Computed values

When Co2CsP2 (I4/mmm, tetragonal) is calculated with DFT (r2SCAN), the ⟨V_Bader⟩(Cs) is 31.2 Å^3, the ⟨V_Bader⟩(Co) is 11.9 Å^3 and the ⟨V_Bader⟩(P) is 21.6 Å^3.
When RaLi4P2 (R-3m, rhombohedral) is calculated with DFT (r2SCAN), the electron effective mass mn* (density of states) is 1.0 m_0, the effective density of states at the conduction band edge at 300 K is 2.5e+19 cm^-3, the energy difference between the first and second conduction bands is 1.47 eV, the mh is 0.85 m_0, the valence-band density-of-states effective mass is 1.6 m_0 and the effective density of states in the valence band at 300 K is 5.3e+19 cm^-3.
We ran r2SCAN+rVV10 on Bi3Pt4Sr2Sb (P-4m2, tetragonal) and found that its plasma energy ħω_p is 3.72 eV, its rms electron group velocity at EF is 5.01 ×10⁵ m/s, its figure of merit ρ0λ is 21.0 ×10⁻¹⁶ Ω m², its smallest intraband plasma frequency is 2.04 eV, its maximum Drude plasma frequency is 4.33 eV and its ρλ product along the best axis is 15.8 ×10⁻¹⁶ Ω m².
When SnNi2Dy2 (P4/mbm, tetragonal) is calculated with DFT (r2SCAN), the shortest Ni–Ni distance is 2.47 angstrom, the minimum Dy–Ni interatomic distance is 2.80 angstrom and the minimum Ni–Sn interatomic distance is 2.91 angstrom.
When ScY2N3 (P-3m1, trigonal) is calculated with DFT (r2SCAN), the elastic constant C11 is 357 GPa, the elastic constant C12 is 95.2 GPa, the elastic constant C13 is 86.7 GPa, the elastic constant C33 is 374 GPa, the elastic constant C44 is 134 GPa and the elastic constant C14 is -9.6 GPa.
When FeSeS (Pmn21) is calculated with DFT (r2SCAN), the c-axis hole mass mh,c is 0.58 m_0, the mh* (∥ a) is 1.4 m_0 and the effective mass of holes in the b direction is 1.5 m_0.
When CH3KO4S (P2_1/c, monoclinic) is calculated with r2SCAN+rVV10, the effective mass of holes at 6° to the c-axis is 5.2 m_0, the effective mass of holes in the b direction is 9.6 m_0 and the hole effective mass at 6° from the a* axis is 29 m_0.
When Zn3Pt2Ni2 (C2/m, monoclinic) is calculated with DFT (r2SCAN), the imaginary part of the interband dielectric function at 3 eV is 9.0 and the imaginary part of the interband dielectric function at 5 eV is 7.7.
We ran r2SCAN+U on Ag2FeO4 (Fddd) and found that its elastic constant C44 is 5.4 GPa, its elastic constant C55 is 45.8 GPa and its elastic constant C66 is 21.3 GPa.
We ran DFT (r2SCAN) on Pd3Bi (P63/mmc) and found that its Pd 4d electron count per atom (filled states) is 9.4, its occupied Pd 4d band center relative to the Fermi level is -2.68 eV, its Bi 6s electron count per atom (filled states) is 1.7, its occupied Bi 6s band center relative to the Fermi level is -11.26 eV, its Bi 6p electron count per atom (filled states) is 3.0 and its occupied Bi 6p band center relative to the Fermi level is -4.32 eV.
We ran DFT (r2SCAN) on Li2CuH3 (C2/c) and found that its volume per atom is 8.7 Å3/atom.
When FeHfB3 (Cmcm, orthorhombic) is calculated with DFT (r2SCAN), the ⟨V_Bader⟩(Hf) is 10.8 Å^3, the ⟨V_Bader⟩(Fe) is 10.1 Å^3 and the ⟨V_Bader⟩(B) is 8.6 Å^3.
We ran r2SCAN+rVV10 on ReCs2O3Cl3 (Pnma, orthorhombic) and found that its rigidity modulus is 8.3 GPa, its E is 21.7 GPa, its Poisson's ratio σ is 0.31, its mass per unit volume is 4.47 g cm⁻³, its bulk modulus (K) is 18.7 GPa and its universal elastic anisotropy (AU) is 0.34.
When Al3AgY4 (P4/mmm, tetragonal) is calculated with DFT (r2SCAN), the rigidity modulus is 31.8 GPa, the E is 82.3 GPa, the Poisson's ratio σ is 0.30, the mass per unit volume is 4.79 g cm⁻³, the bulk modulus (K) is 67.0 GPa and the universal elastic anisotropy (AU) is 4.0.
We ran DFT (r2SCAN) on K3GdB2O6 (Pnnm, orthorhombic) and found that its elastic constant C44 is 56.3 GPa, its elastic constant C55 is 0.8 GPa and its elastic constant C66 is 0.4 GPa.
When AuCo2Ge4 (R-3m, rhombohedral) is calculated with DFT (r2SCAN), the Co 3d PDOS at EF (states/eV/Co atom) is 0.66, the Au 5d PDOS at EF (states/eV/Au atom) is 0.10, the Ge 4s PDOS at EF (states/eV/Ge atom) is 0.050 and the Ge 4p PDOS at EF (states/eV/Ge atom) is 0.28.
When Au5Pt (Cmmm, orthorhombic) is calculated with DFT (r2SCAN), the density of states at the Fermi energy including spin-orbit interaction is 0.33 per eV per atom.
We ran DFT (r2SCAN) on CaPdIn (P-62m) and found that its average Bader charge of Ca is 1.37 e, its average Bader charge of Pd is -1.27 e and its average Bader charge of In is -0.11 e.
When niobium oxide trifluoride (NbOF3) (Immm, orthorhombic) is calculated with r2SCAN+rVV10, the in-plane effective electron mass m*e,∥ is 0.37 m_0, the electron effective mass mn* (density of states) is 1.9 m_0, the effective density of states at the conduction band edge at 300 K is 6.6e+19 cm^-3, the energy difference between the first and second conduction bands is 1.17 eV, the mh is 10 m_0 and the hole mass mh along the layers is 10 m_0.
We ran DFT (r2SCAN) on CsTlTcF6 (P42nm) and found that its size of the spin moment per technetium atom with spin-orbit interaction included is 1.73 μ_B and its spin contribution to the total magnetic moment with SOC is 2.99 μB per formula unit.
When Ca2GaGe (Amm2) is calculated with DFT (r2SCAN), the ⟨V_Bader⟩(Ca) is 15.6 Å^3, the ⟨V_Bader⟩(Ga) is 33.6 Å^3 and the ⟨V_Bader⟩(Ge) is 36.6 Å^3.
When Al2MnI6Br2 (C2/m, monoclinic) is calculated with r2SCAN+U+rVV10, the size of the spin moment per manganese atom with spin-orbit interaction included is 4.59 μ_B.
When ScPd3Zn2 (Cmmm) is calculated with DFT (r2SCAN), the real part of the dielectric constant at a wavelength of 633 nm is 2.3 and the imaginary part of the relative permittivity at 633 nm is 21.
We ran DFT (r2SCAN) on CoNiP (F-43m) and found that its minimum Co–P interatomic distance is 2.24 angstrom and its minimum Ni–P interatomic distance is 2.24 angstrom.
We ran r2SCAN+rVV10 on MgK6Br8 (Fm-3m, cubic) and found that its valence-band separation Ev1 − Ev2 is 0.00 eV.
When ScLa2Ca (P4/mmm, tetragonal) is calculated with DFT (r2SCAN), the g(EF) is 1.18 per eV per atom.
When InHg2Eu (Fm-3m, cubic) is calculated with DFT (r2SCAN), the Eu 5d electron count per atom (filled states) is 2.2, the occupied Eu 5d band center relative to the Fermi level is -3.12 eV, the Eu 4f electron count per atom (filled states) is 6.9, the occupied Eu 4f band center relative to the Fermi level is -0.51 eV, the Hg 5d electron count per atom (filled states) is 9.9 and the occupied Hg 5d band center relative to the Fermi level is -7.73 eV.
When Rh3Ti2Hf3 (Immm, orthorhombic) is calculated with DFT (r2SCAN), the Hf 5d electron count per atom (filled states) is 2.9, the occupied Hf 5d band center relative to the Fermi level is -3.00 eV, the Ti 3d electron count per atom (filled states) is 2.9, the occupied Ti 3d band center relative to the Fermi level is -1.41 eV, the Rh 4d electron count per atom (filled states) is 8.3 and the occupied Rh 4d band center relative to the Fermi level is -3.48 eV.
We ran DFT (r2SCAN) on Mn5Se8 (F-43m, cubic) and found that its minimum Mn–Se interatomic distance is 2.47 angstrom.
We ran DFT (r2SCAN) on Zn3IrY4 (P4/mmm, tetragonal) and found that its imaginary part of the interband dielectric function at 3 eV is 12 and its imaginary part of the interband dielectric function at 5 eV is 8.1.
We ran DFT (r2SCAN) on Sr2CaMg6 (P6/mmm) and found that its average Bader charge of Sr is 1.15 e, its average Bader charge of Ca is 1.25 e and its average Bader charge of Mg is -0.59 e.
We ran DFT (r2SCAN) on Sn3Pt12Cr (P4/mmm, tetragonal) and found that its Sn 5p electron count per atom (filled states) is 2.5 and its occupied Sn 5p band center relative to the Fermi level is -5.40 eV.